First-principles data

LAK on r²SCAN geometries predicts that an O atom (bonded to 1 In, 1 Ga and 1 Zn; 3.62 Å from the defect) at an O vacancy holding one H (charge -1; as H on metal; the missing O was bonded to 1 In, 1 Ga and 2 Zn; nearest metals Zn at 1.9 Å, Ga at 1.9 Å, In at 2.3 Å, Zn at 2.4 Å and Ga at 3.5 Å) in low-density non-crystalline InGaZnO4 (mass density 5.53 g/cm³) (remark: such values missed their lab check; a learned potential made the glass; it may ionize in a larger cell; metals trap two of the electrons, and in HSE06 such forms are almost never as stable as charge +1) has a quadrupole coupling C_Q of ¹⁷O of 4.89 MHz.